First-principles data

ωB97M-V//ωB97X-D3(BJ) run on gas-phase ion-pair formation e⁻ + Zr(SiH3)(OMe)3 → Zr(SiH3)(OMe)2⁺ + OCH3⁻ + e⁻ (remark: not checked against measurements) finished: thermochemical threshold energy at 0 K = 9.77 eV
LAK ΔSCF on r2SCAN geometries run on InGaZnO4 in the amorphous state, O atom (neighbours Zn at 1.86 Å (which has 3 O), In at 2.04 Å (5 O), In at 2.10 Å (5 O); 3.3 Å from the defect) at an O vacancy (charge +2; the missing O was bonded to 2 In and 1 Ga; nearest metals In at 2.3 Å, Ga at 2.9 Å, In at 3.0 Å, Ga at 3.7 Å and Ga at 3.8 Å) (remark: not checked against measurements; a learned potential made the glass; without the cell's charged background, about 0.2 eV higher per unit of positive charge) finished: core-level O 1s binding-energy shift (relative to its element's mean in the defect-free film) = -0.15 eV
ωB97M-V/SMD//B3LYP-D4 run on second intermediate in the aqueous cleavage of the Si-Ge bond of Si(GeH3)(OH)2-GeH3 (a cluster model of SiGe) by F⁻ with NH4⁺, 3 further explicit waters, etchant at 1 mol/L, its parts already together, associative path; at this point: with the bond broken and a new group on the center finished: intrinsic atomic orbital charge on the central Si = 1.60 e, intrinsic atomic orbital charge on the leaving Ge = -0.38 e, Si-F Wiberg bond order (new bond) = 0.60
r2SCAN+rVV10 run on polar orthorhombic (Pca21) HfO2 with Y on 6.25% of the cation sites and compensating vacancies on 1.56% of the O sites, stress-free, one quasi-random Hf30Y2O63 cell, uniform polarization reversal with the polar and spacer layers swapping roles (remark: not checked against measurements; another path to the same state is lower) finished: switching barrier = 96.0 meV per formula unit
r2SCAN+rVV10 run on Ru2/4H-SiC(0001):H (one H on each top-layer Si), lowest form found, including any reaction with the surface (remark: it reacts with the surface, and a lower structure may well be missing) finished: shortest Ru-Ru distance within the cluster = 2.89 Å, shortest distance to a surface H atom = 1.61 Å, net Bader charge on the cluster = -0.56 e, net Hirshfeld spin moment on the cluster = 0.0 μB, adhesion energy against the free cluster frozen in this shape (positive if bound) = 6.90 eV
rev-vdW-DF2//r2SCAN+rVV10 run on silicon (100)-(2×1) surface passivated with one OH and one H per dimer, OH groups in a line on one side of the dimer row, reaction O-H* + MoO2Cl2 → O-MoO2Cl* + HCl (first ligand exchange), 1.18 nm² cell (remark: not checked against measurements) finished: adsorption energy before reaction (negative if bound) = -0.83 eV, reaction energy (from the separated reactants to the separated products) = -0.16 eV, reaction energy (from the separated reactants to the adsorbed products, before desorption) = -0.25 eV, desorption energy of the gaseous product = 0.09 eV
ωB97M-V//ωB97X-D3(BJ) run on gaseous RuOBr4, name: tetrabromooxoruthenium finished: Br 4p share of the orbital emptied by vertical ionization = 100 %, root-mean-square radius of the orbital emptied by vertical ionization = 2.6 Å
r2SCAN+rVV10 run on Mo_6 on the (101) surface of α-cristobalite SiO2 bearing 4.9 Cl atoms per nm² (remark: this method missed its lab check; reactions weren't searched for, so a lower one may exist) finished: energy of a form that breaks surface bonds, relative to the lowest intact form = -2.68 eV
optB88-vdW//r2SCAN+rVV10 run on amorphous HfO2 film surface with an areal OH density of 6.7/nm², reaction O-[C5H13O2Si]* + Hf(MeCp)2Me(OMe) → O-Hf(MeCp)2(OMe)* + [C5H13O2Si]Me* (Hf(MeCp)2Me(OMe) = methoxo(methyl)bis(methylcyclopentadienyl)hafnium) at a full inhibitor layer of trimethoxy(propyl)silane (bound by Si(nPr)(OMe)3 + H* → SiC5H13O2* + CH4O; 2.5 per nm²), less one molecule per cell,, 1.19 nm² cell (remark: not checked against measurements; a spectator ligand has slipped on or left its metal; one patch of a glass that a learned potential made) finished: reaction energy (from the separated reactants to the adsorbed products) = -0.25 eV
rev-vdW-DF2 run on W((CH3)3CN)2(CH3NCH2)(N(CH3)2) adsorbed on W(110) (remark: this method missed its lab check) finished: formation energy (against W(s), CH4(g), NH3(g) and H2(g)) = 5.18 eV
harmonic transition-state theory on rev-vdW-DF2 run on decomposition of chemisorbed or physisorbed CH3NCH2 to surface-bound CH3NCH and H on N/Ti-terminated TiN(100) (remark: this method missed its lab check on barriers) finished: log10 of the forward rate constant in s⁻¹ (200 °C) = 1.2, log10 of the forward rate constant in s⁻¹ (300 °C) = 3.0, log10 of the forward rate constant in s⁻¹ (400 °C) = 4.3, log10 of the backward rate constant in s⁻¹ (300 °C, per site at unit coverages) = 8.3, log10 of the reaction probability per collision from the gas (300 °C) = -5.1
r2SCAN+rVV10 run on B-doped polar orthorhombic HfO2 (Pca2₁) with B on 12.5% of cation sites and charge-compensating vacancies on 3.12% of O sites, stress-free, one quasi-random Hf28B4O62 cell finished: mean static permittivity (at fixed strain) = 19.9, static permittivity along the long axis a (at fixed strain) = 17.2, static permittivity along b (at fixed strain) = 20.1, static permittivity along the polar axis c (at fixed strain) = 22.3
harmonic transition-state theory on RPBE//rev-vdW-DF2 run on elementary step CHNC* + * → CH* + CN* on Ru(10-11) finished: log10 of the forward rate constant in s⁻¹ (200 °C) = 10.3, log10 of the forward rate constant in s⁻¹ (300 °C) = 10.8, log10 of the forward rate constant in s⁻¹ (400 °C) = 11.2, log10 of the backward rate constant in s⁻¹ (300 °C, per site at unit coverages) = -3.3
CCSD(T)//ωB97X-D3(BJ) run on the gas-phase dissociative electron attachment e⁻ + InH2Me → InHMe⁻ + H (remark: not checked against measurements) finished: thermochemical threshold energy at 0 K = 1.70 eV
PBEsol run on CoSi2, loosely packed step along the [11-2] direction on the (111) facet, fluorite structure, unreconstructed, terrace ending in a whole Si-Co-Si layer, one layer high, from the vicinal (132) surface with terraces 7.5 Å wide, lowest-energy edge termination in PBEsol at midway chemical potentials, whose least coordinated atom is Si with 5 neighbours, with 1 more Si atom per period than the crystal and its terraces would have, for the Si atom with 5 neighbours within 2.76 Å finished: outward displacement from the bulk site (normal to the vicinal surface) = -0.21 Å, mean change in its bond lengths from the bulk = -3.6 %
HISS + transition-state theory with a kT/h prefactor run on SiO2 on Si(001) (model 3), Si dangling bond (backed by three Si, a centre of the Pb family) near the interface, 0.9 Å into the Si from interface 1, total charge 0, reaction: Si• + H2 → Si-H + H (remark: one path at one site in one model; the released atom ends up bonded, not free; the same calculation in HSE06 missed its lab check) finished: log10 of the zero-point-corrected forward rate per second (at 125 °C) = 1.1, log10 of the zero-point-corrected forward rate per second (at 400 °C) = 6.1, log10 of the zero-point-corrected reverse rate per second (at 125 °C) = 8.5, log10 of the zero-point-corrected reverse rate per second (at 400 °C) = 10.6
ωB97M(2)//PBE0-D3(BJ) run on gas-phase reaction SnMe3(NEtMe) → SnMe3(NHMe) + C2H4 (remark: not checked against measurements) finished: activation enthalpy at 298 K (one step) = 251.6 kJ/mol
PBE0-D3(BJ)//ωB97X-D3(BJ) run on gas-phase dissociation WCl5(NEtMe) → WCl4(NEtMe) + Cl (remark: not checked against measurements) finished: bond dissociation energy at 0 K = 2.26 eV
LAK run on NaGe6As6 (C2/m), r2SCAN structure, axes b < c < a finished: product ρλ of resistivity and mean free path (constant mean free path, from the conductivity's mean over directions) = 37.3 ×10⁻¹⁶ Ω m²
B2GP-PLYP-D3(BJ)//ωB97X-D3(BJ) run on electron-induced heterolytic cleavage WCl3Br → WCl2Br⁺ + Cl⁻ in the gas phase (remark: not checked against measurements; a ground state's spin is unsure) finished: thermochemical threshold energy at 0 K = 8.45 eV
RPBE//rev-vdW-DF2 run on conversion of ZnBr* + H* to Zn* + HBr* over the molybdenum (110) surface (remark: this method puts whole depositions too far uphill) finished: reaction energy (each species adsorbed separately) = 1.96 eV
HSE06 ΔSCF run on film of HfO2 on SiO2-covered Si(110), Si atom (bonded to 4 O at 1.59 to 1.63 Å; 2.4 Å into the amorphous SiO2 from the Si/SiO2 interface at the channel's upper face) in a stack (remark: atoms' shifts narrowly missed their lab check; one small model of the interface; the frozen core made Si's shifts 12% too large in test molecules; includes this model's interface dipole) finished: core-level Si 2p binding-energy shift (relative to the mean line inside the Si) = 3.65 eV
B2GP-PLYP-D3(BJ)//ωB97X-D3(BJ) run on gaseous Co(NH2)⁻, quartet, anion of: amidocobalt (remark: the doublet is spin-contaminated, so the true gap may differ much) finished: electronic energy of the doublet relative to the quartet = 0.11 eV
DLPNO-CCSD(T)/CBS//B3LYP-D4 plus ωB97M-V/SMD solvation with no outer waters run on the aqueous equilibrium [Sn(H2O)5]²⁺ + C3H4N2 ⇌ [Sn(C3H4N2)(H2O)3]²⁺ + 2 H2O, ligand, in any protonation state: imidazole (remark: the same calculation in ωB97M-V/SMD missed its lab check; the method's mean absolute error on like measurements is 9.5 log units) finished: log10 of the binding constant at 25 °C = 6.6
r2SCAN run on Σ3 (110) twist grain boundary in fcc Rh finished: shortest Rh-Rh distance = 2.52 Å
PBEsol on rescaled r2SCAN geometries run on RuAl (Pm-3m), C at a vacancy trap on the Al sublattice, C next to 4 Ru and 1 Al (remark: not checked against measurements; the lone vacancy reconstructs, with one Ru atom moved from its own site to a site of Al) finished: binding energy of interstitial C to the vacancy (positive if they attract, without zero-point energy) = 1.17 eV, binding energy of interstitial C to the vacancy (positive if they attract, with zero-point energy from r2SCAN) = 1.20 eV
rev-vdW-DF2//r2SCAN+rVV10 run on amorphous Si3N4 with surface densities of 4.3 NH2 and 4.3 NH per nm², reaction NH2* + PhSH → SPh* + NH3 (PhSH = benzenethiol), 1.16 nm² cell (remark: not checked against measurements; its edge-sharing tetrahedra may be unusually reactive; one patch of a glass that a learned potential made; the slab has a lower form) finished: reaction energy (from the separated reactants to the adsorbed products) = -0.33 eV, reaction energy (from the separated reactants to the separated products) = -0.18 eV, desorption energy of the gaseous product = 0.14 eV
rev-vdW-DF2 run on SiI2CH3 adsorbed on Si-terminated tetragonal MoSi2(112) finished: net Bader charge on the adsorbate = -0.15 e, work function change on adsorption (one adsorbate per 1.24 nm²) = 0.07 eV, highest harmonic wavenumber of the adsorbate = 3036 cm-1
HSE06-D3//r2SCAN+rVV10 run on AlMe3 adsorbed on bare anatase TiO2(001), coverage 0.78 per nm², reacted: split into AlCH3 (on O) and 2 × CH3 (on Ti), 2 Al-C bonds opened (remark: not checked against measurements; the real surface's reconstruction is left out; counts from the monomer, though the vapour can be largely dimers; other products may be lower) finished: reactive adsorption energy from the gas (negative if exothermic) = -4.28 eV
scalar-relativistic PBE0 run on bromine–xenon neutral-atom pair in isolation, lowest electronic state found, relative to the separate atoms (remark: not checked against measurements) finished: interaction energy (1.3 Å apart) = 79.26 eV, interaction energy (1.4 Å apart) = 55.17 eV, interaction energy (1.5 Å apart) = 38.51 eV, interaction energy (1.6 Å apart) = 27.06 eV, interaction energy (1.8 Å apart) = 13.54 eV, interaction energy (2 Å apart) = 6.597 eV
r2SCAN + harmonic transition-state theory run on near-interface Si dangling bond (back bonds: 2 Si, 1 O) in Al2O3 on Si(001), 0.6 Å into the Si from interface 1, the upper (001) face of Si against Al2O3, total charge 0, reaction: Si• + H2 → Si-H + H (remark: one path at one site in one model; the released atom ends up bonded, not free; may include a change elsewhere in the stack; only H's modes are counted; no tunnelling; the same calculation in HSE06 missed its lab check) finished: kinetic isotope effect on the forward rate, hydrogen over deuterium (at 125 °C) = 4.5, kinetic isotope effect on the forward rate, hydrogen over deuterium (at 400 °C) = 2.8
DD-RSH-CAM run on zinc-blende AlAs (F-43m), Cl on As's site finished: distance from the Cl atom to its nearest neighbour, Al (charge +2) = 2.58 Å, displacement of the Cl atom from the lattice site (charge +2) = 0.12 Å, distance from the Cl atom to its nearest neighbour, Al (charge 0) = 2.33 Å, displacement of the Cl atom from the lattice site (charge 0) = 0.97 Å